Simulation summary

- InGa₃P₂Bi₂ in Amm2, #38: GGA-PBEsol DOS within ~0.2 eV of EF 0.107 states/eV per atom, Voigt–Reuss–Hill shear modulus 24.04 GPa, aggregate Young's modulus Y (VRH) 62.74 GPa, VRH Poisson's ratio 0.305, longitudinal acoustic velocity (polycrystalline average) 3.712 km s⁻¹, polycrystalline shear wave velocity 1.966 km s⁻¹
- Ag₈In in I4/mmm, #139: PBEsol+D3(BJ) DOS within ~0.2 eV of EF 0.280 states/eV per atom
- ordered Sn₀.₂Ge₀.₈ in R3m, #160: BLYP DOS within ~0.2 eV of EF 0.095 states/eV per atom
- MgHfPtZn in F-43m, -1.5% biaxial strain in the (001) plane: HSE12s DOS within ~0.2 eV of EF 0.361 states/eV per atom, mean Fermi speed 5.036 10⁵ m/s, total energy per atom referenced to zero strain 2.874 meV/atom, average in-plane stress (tensile positive) -1.827 GPa
- Co5Al4Si in P4/mmm: HSE DOS within ~0.2 eV of EF 0.220 states/eV per atom, spin polarization near EF 12.55 %, largest on-site spin moment 0.970 μ_B
- Ba₄O₃F in Pm-3m, #221: HISS DOS within ~0.2 eV of EF 0.211 states/eV per atom
- Hf₂Ge in I4/mcm, #140, -0.5% uniaxial strain along [110]: HSE DOS within ~0.2 eV of EF 0.347 states/eV per atom, total energy per atom referenced to zero strain 0.390 meV/atom, longitudinal stress in uniaxial tension (+) or compression (−) -1.077 GPa
- Cu₃Zn in P-6m2, #187: optB86b-vdW DOS within ~0.2 eV of EF 0.303 states/eV per atom, mean Fermi speed 9.874 10⁵ m/s
- BaPd₂Sn₂ in C2/m, #12: GGA-PBEsol DOS within ~0.2 eV of EF 0.553 states/eV per atom, intraband plasma frequency ωp (isotropic average) 4.307 eV, product of resistivity and electron mean free path, averaged over directions 16.58 10⁻¹⁶ Ω m²
- TaO (tantalum monoxide) in P4/nmm, #129, +1.2% uniaxial strain along [001]: GGA-PBEsol DOS within ~0.2 eV of EF 0.616 states/eV per atom, mean Fermi speed 4.156 10⁵ m/s, total energy per atom referenced to zero strain 1.224 meV/atom, longitudinal stress in uniaxial tension (+) or compression (−) 2.435 GPa
- Re₂CoGa in F-43m, #216, on the lattice of Mn2CoGa: r²SCAN DOS within ~0.2 eV of EF 0.230 states/eV per atom, mean Fermi speed 4.024 10⁵ m/s, spin polarization near EF 37.27 %, largest on-site spin moment 1.553 μ_B
- CaLaIrCu in P3m1, #156: vdW-DF-C09 DOS within ~0.2 eV of EF 0.514 states/eV per atom, mean Fermi speed 4.694 10⁵ m/s
- Hf₂CuAl in Amm2, #38: GGA-PBEsol DOS within ~0.2 eV of EF 1.037 states/eV per atom, mean Fermi speed 2.670 10⁵ m/s, Voigt–Reuss–Hill shear modulus 63.47 GPa, aggregate Young's modulus Y (VRH) 163.1 GPa, intraband plasma frequency ωp (isotropic average) 3.955 eV, product of resistivity and electron mean free path, averaged over directions 11.61 10⁻¹⁶ Ω m²
- Ga₅Si in P-62m, #189: GGA-PBEsol DOS within ~0.2 eV of EF 0.417 states/eV per atom, intraband plasma frequency ωp (isotropic average) 12.18 eV, Drude plasma frequency for light polarized in the basal plane 12.21 eV, unscreened plasma frequency along c 12.11 eV, product of resistivity and electron mean free path, averaged over directions 5.183 10⁻¹⁶ Ω m², in-plane ρ0 × λ (⊥ c) 5.182 10⁻¹⁶ Ω m²
- Sc₂HfCu in P4/mmm, #123: vdW-DF-cx DOS within ~0.2 eV of EF 1.030 states/eV per atom, mean Fermi speed 2.759 10⁵ m/s
- NiAg7 in Fm-3m: HISS (remark: doubtful: a missing or small moment may come from starting with too little spin, or none) DOS within ~0.2 eV of EF 0.231 states/eV per atom
- Nb₂Re₃ in C2/m, #12: HSE DOS within ~0.2 eV of EF 0.565 states/eV per atom
- LaZrZnCd in I4/mmm: r²SCAN DOS within ~0.2 eV of EF 0.856 states/eV per atom
- Y₃Au₂In in P4/mmm, #123: r²SCAN DOS within ~0.2 eV of EF 0.563 states/eV per atom
- TiCrNiAl in F-43m, #216, -2.4% uniaxial strain along [001]: GGA-PBEsol DOS within ~0.2 eV of EF 1.421 states/eV per atom, mean Fermi speed 1.241 10⁵ m/s, spin polarization near EF -75.86 %, largest on-site spin moment 1.046 μ_B, total energy per atom referenced to zero strain 1.990 meV/atom, longitudinal stress in uniaxial tension (+) or compression (−) -2.651 GPa
- Ti₂MoAlN₂ in Imm2, #44, at 16 GPa: r²SCAN DOS within ~0.2 eV of EF 0.594 states/eV per atom
- W3Al5 in Pmmm, on the lattice of Nb3Al5: HSE03 DOS within ~0.2 eV of EF 0.578 states/eV per atom
- TiNbGe₄ in F222, #22: LDA DOS within ~0.2 eV of EF 0.335 states/eV per atom
- SrPt₆B₂ in P6/mmm, #191: HSE DOS within ~0.2 eV of EF 0.205 states/eV per atom